Simulation summary

SrCu2Al (P63/mmc, hexagonal) by GGA-PBEsol (remark: without LO-TO splitting) -> top optical phonon 333 cm-1
GeSi3O8 (Pmmm, orthorhombic) by r²SCAN (remark: without LO-TO splitting) -> top optical phonon 946 cm-1
BaSr3Hf4O12 (P4/mmm, tetragonal) by MACE-MPA-0 (machine-learned potential) (remark: without LO-TO splitting) -> top optical phonon 794 cm-1
MgTiZn (P4/nmm) by MACE-MPA-0 (machine-learned potential) (remark: doubtful: it relaxed to a cell whose proportions differ from the given one's by over 8%; without LO-TO splitting) -> top optical phonon 246 cm-1
TaAg2Cu3 (P4mm, tetragonal), at 4 gigapascals by HSE (remark: without LO-TO splitting) -> top optical phonon 223 cm-1
ZrTi2Pd (P4/mmm, tetragonal) by PET-OMAD-S (machine-learned potential) (remark: without LO-TO splitting) -> top optical phonon 234 cm-1
V2Pt3 (I4/mmm, tetragonal) by GGA-PBEsol (remark: without LO-TO splitting) -> top optical phonon 315 cm-1
beta-Sn (I41/amd, tetragonal) by PET-OMAD-S (machine-learned potential) (remark: without LO-TO splitting) -> top optical phonon 130 cm-1; vs experiment: highest zone-centre phonon = 132.5 cm⁻¹ (β-Sn, Γ5 mode, neutron scattering)
Al3PAs2 (I-4m2, tetragonal), at 2 gigapascals by GGA-PBEsol (remark: without LO-TO splitting) -> top optical phonon 434 cm-1
YSi2TaSe8 (I-4m2, tetragonal) by r²SCAN (remark: without LO-TO splitting) -> top optical phonon 492 cm-1
In2Al2PBi3 (R3m, rhombohedral) by PET-OMAD-S (machine-learned potential) (remark: without LO-TO splitting) -> top optical phonon 393 cm-1
VCo3S4 (P-43m, cubic), with the lattice vectors of VCo3Se4 by LDA (remark: without LO-TO splitting) -> top optical phonon 483 cm-1